At the r2SCAN level, Al3GaP2As2 (Amm2, orthorhombic) shows a longest P–neighbour distance in the first coordination sphere of 2.390 Å. According to r2SCAN, MnP-type WP (Pnma, orthorhombic) (biaxially strained by -1% in the (010) plane) has a longest P–neighbour distance in the first coordination sphere of 2.787 Å and a strain perpendicular to the (010) plane of 0.882 %. At the r2SCAN level, In5P2As2Sb (Cm, monoclinic) (+0.8% uniaxial deformation along [100]) shows a longest P–neighbour distance in the first coordination sphere of 2.595 Å and an avg. transverse strain εT of -0.187 %. According to r2SCAN, GaAl3N2P2 (Pm, monoclinic) (+1.5% uniaxial deformation along [001]) has a longest P–neighbour distance in the first coordination sphere of 2.386 Å and an avg. transverse strain εT of -0.374 %. At the r2SCAN level, Zn4AsPN6 (Cm, monoclinic) (biaxially strained by +2% in the (010) plane) shows a longest P–neighbour distance in the first coordination sphere of 1.737 Å and a strain perpendicular to the (010) plane of -1.289 %. According to r2SCAN, InGaAl3P5 (Imm2, orthorhombic) (biaxially strained by +0.5% in the (001) plane) has a longest P–neighbour distance in the first coordination sphere of 2.525 Å and a strain perpendicular to the (001) plane of -0.493 %.